First-principles data

Crystal  Symmetry  Functional  Remark  Result
Sc3AuC  P-6  DFT-r2SCAN  -  formation energy from the elements -0.68 eV atom⁻¹
ScTi5Pd6  Immm  DFT-r2SCAN  -  number of 3d electrons per scandium atom in filled states 1.8; band center ε_3d − EF of occupied Sc states -2.56 eV; number of 3d electrons per titanium atom in filled states 2.8; band center ε_3d − EF of occupied Ti states -1.79 eV; number of 4d electrons per palladium atom in filled states 9.2; band center ε_4d − EF of occupied Pd states -3.84 eV
Fe4Ge  I4/m  DFT-r2SCAN  -  colour parameter L* 78; CIELAB a* 0.00; b* (CIELAB color) 2; chroma in the CIE L*a*b* colour space 2
C12H10CdCl2N2O6  P2_1/c  r2SCAN+rVV10  -  hole mass parallel to the c-axis 1.0 m0; mh* (∥ b) 2.8 m0
KCaCl3  Pm-3m  r2SCAN+rVV10  -  bulk elastic modulus 29 GPa
PdPtSe4  C2/m  r2SCAN+rVV10  -  ρλ figure of merit along the worst transport axis 30.8 ×10⁻¹⁶ Ω m²
NaCuNiF6  P-31c  r2SCAN+U shifted to the HSE06 gap  -  refractive index in the long-wavelength limit 1.63; electronic dielectric constant 2.64; index of refraction n for 589 nm light 1.73; long-wavelength Δn 0.095; double refraction for 589 nm light 0.169; direct absorption edge (α = 1 μm⁻¹) 2.62 eV
La8RuRh2Pd  P2/m  DFT-r2SCAN  -  electric field gradient (EFG) Vzz at palladium nuclei 6.59 ×10²¹ V/m²; asymmetry parameter η of the Pd EFG tensor 0.26; magnitude of e²qQ/h at the Pd site 105 MHz; highest pure quadrupole resonance frequency of palladium 31.1 MHz
C15H12N2OS  P-1  r2SCAN+rVV10  -  Bader partial charge averaged over C sites 0.16 e; Bader partial charge averaged over H sites 0.10 e; Bader partial charge averaged over O sites -1.21 e; Bader partial charge averaged over N sites -1.31 e; Bader partial charge averaged over S sites 0.25 e
AgAuZn6  P-6m2  DFT-r2SCAN  -  number of 4d electrons per silver atom in filled states 9.8; band center ε_4d − EF of occupied Ag states -5.65 eV; number of 5d electrons per gold atom in filled states 9.8; band center ε_5d − EF of occupied Au states -5.42 eV; number of 3d electrons per zinc atom in filled states 10; band center ε_3d − EF of occupied Zn states -7.95 eV
UIBr3  C2/m  r2SCAN+rVV10  -  m*e (∥ layers) 4.4 m0; DOS effective mass md* of the conduction band 5.2 m0; Nc at 300 K 3e+20 cm^-3; energy separation to the next conduction band of the same spin 0.11 eV; mh 15 m0; in-plane effective mass of holes 10 m0
ordered Sr0.5Ca0.5NiP  P-3m1  DFT-r2SCAN  -  colour parameter L* 75; CIELAB a* -5; b* (CIELAB color) 6; chroma in the CIE L*a*b* colour space 8
LiUS2  R-3m  DFT-r2SCAN  -  NN Li–S separation 2.73 Å; NN U–S separation 2.79 Å
C17H18N2O  P-1  r2SCAN+rVV10 shifted to the HSE06 gap  -  refractive index in the long-wavelength limit 1.82; electronic dielectric constant 3.30; index of refraction n for 589 nm light 1.89; long-wavelength Δn 0.234; double refraction for 589 nm light 0.288; V-number 15
HgNiGe2O6  C2/c  r2SCAN+U  -  magnitude of e²qQ/h at the Ge site 38.6 MHz; highest pure quadrupole resonance frequency of germanium 6.39 MHz
C20H20I2N8  P-1  r2SCAN+rVV10  -  second-order elastic constant C24 -6.9 GPa; second-order elastic constant C25 7.2 GPa; second-order elastic constant C26 -0.6 GPa; second-order elastic constant C34 -6.8 GPa; second-order elastic constant C35 11.7 GPa; second-order elastic constant C36 -7.2 GPa
Fr3PtO4  I4/mmm  DFT-r2SCAN  -  mean local plus induced spin moment per Pt atom 3 μ_B
InAlSe3  Cmc21  DFT-HSE06  -  calculated Eg^dir 2.09 eV; calculated Eg^SOC 1.95 eV
Cs2TiNb6O18  P-3m1  DFT-r2SCAN  -  volume per atom 15.1 Å3/atom
Zr4Rh3Au  Imm2  DFT-r2SCAN  -  absorption cross section per particle volume (C_abs/V) for a small sphere immersed in water, 400 to 700 nm 13 μm²/μm³; absorption cross section per particle volume (C_abs/V) for a small sphere immersed in water, 700 to 1350 nm 5.1 μm²/μm³
TiVIr2  Cmcm  DFT-r2SCAN  -  absolute value of the spin moment μS at the V site (SOC included) 0.89 μ_B
Zr3NiIrPtAl3  P-6  DFT-r2SCAN  metallic, and in good metals electrons carry most of the heat  bulk modulus divided by modulus of rigidity 2.41; longitudinal speed of sound 5.40 km/s; transverse acoustic velocity 2.79 km/s; Debye-averaged speed of sound 3.12 km/s; θD 362 K; κ_min 0.92 W m-1 K-1
ZrPdCu4  F-43m  DFT-r2SCAN  -  absorption cross section per particle volume (C_abs/V) for a small sphere immersed in water, 400 to 700 nm 15 μm²/μm³; absorption cross section per particle volume (C_abs/V) for a small sphere immersed in water, 700 to 1350 nm 6.6 μm²/μm³
Sr4Sn4O11  Pm  DFT-r2SCAN  -  energy above the ground-state hull 84 meV per atom; E_coh per atom 5.07 eV atom⁻¹; density ρ 6.25 g/cm^3; formation energy per atom including spin-orbit coupling -2.357 eV atom⁻¹
CsLi2ErI6  R-3  r2SCAN+rVV10  -  valence-band separation Ev1 − Ev2 0.00 eV
Cs2ThSe3  C2/m  r2SCAN+rVV10 shifted to the HSE06 gap  -  index of refraction at 589 nm for light polarized perpendicular to the ab-plane 2.26; refractive index along the b axis at 589 nm 2.32; refractive index n along [100] at λ = 589 nm 2.33
C15 CaPt2  Fd-3m  DFT-r2SCAN  -  real permittivity ε′ at 633 nm -6.2; optical dielectric constant (imaginary part, 633 nm) 16
YPu4O10  I4/m  DFT-r2SCAN  -  magnetization 0.91 T; Fermi-level spin polarization 100 %
NiAs-type FeSb  -  DFT-r2SCAN  -  electronic density of states at the Fermi level N(EF) 0.51 per eV per atom
NdSBr  P2_1/c  r2SCAN+rVV10  -  average volume of neodymium atoms by Bader partitioning 19.3 Å³; average volume of sulfur atoms by Bader partitioning 29.2 Å³; average volume of bromine atoms by Bader partitioning 35.6 Å³
MgIBr  C2/m  DFT-r2SCAN  -  r2SCAN gap without SOC 4.44 eV
LuTiSi  P4/nmm  DFT-r2SCAN  -  electric field gradient (EFG) Vzz at lutetium nuclei -9.64 ×10²¹ V/m²; asymmetry parameter η of the Lu EFG tensor 0.00; magnitude of e²qQ/h at the Lu site 814 MHz; highest pure quadrupole resonance frequency of lutetium 174 MHz; electric field gradient (EFG) Vzz at titanium nuclei -0.78 ×10²¹ V/m²; asymmetry parameter η of the Ti EFG tensor 0.00